vdW-DF-cx run on RhO₂ (space group No. 136) finished: volume = 10.3 Å³ per atom